r²SCAN+SOC run on Pd6CuBi (#123), neutral Cu-on-Pd antisite defect (Cu(Pd)) (next to 2 Bi, 2 Cu and 8 Pd), 32-atom cell, chemical potentials of the pure elements (remark: doubtful: it includes the strain energy of another functional's geometry) finished: energy of formation = 0.1 eV
AM05 run on RbLi2SbSe4 (#121), neutral Sb-site vacancy (V(Sb)), 64-atom cell, chemical potentials of the pure elements (remark: doubtful: it includes the strain energy of another functional's geometry) finished: energy of formation = 2.2 eV
MACE-MPA-0 (machine-learned potential) run on ZrCo4Pd (#216), neutral Zr-on-Pd antisite defect (Zr(Pd)), 24-atom cell, chemical potentials of the pure elements finished: energy of formation = -0.5 eV
r2SCAN meta-GGA run on FrLiPo (#129), neutral interstitial Cu (Cu(i)), 24-atom cell, chemical potentials of the pure elements finished: energy of formation = 3.4 eV
PET-OMAD-S (machine-learned potential) run on MgCd2HgTe4 (Amm2), neutral Mg vacancy, 32-atom cell, from the pure elements finished: energy of formation = 3.0 eV
DFT (PBEsol) run on TiTaCo2Al4 (P4mm), neutral Ti-on-Ta antisite, 32-atom cell, from the pure elements finished: energy of formation = -0.5 eV
DFT (PBEsol) run on Chevrel-phase Mo6BiSe8, neutral Se-site vacancy (V(Se)) (3-fold site), 30-atom cell, chemical potentials of the pure elements finished: energy of formation = 2.8 eV
HSE06 hybrid DFT run on YIrBi (#157), neutral Ir-site vacancy (V(Ir)) (next to 3 Bi and 6 Y), 27-atom cell, chemical potentials of the pure elements (remark: doubtful: it includes the strain energy of another functional's geometry) finished: energy of formation = 0.5 eV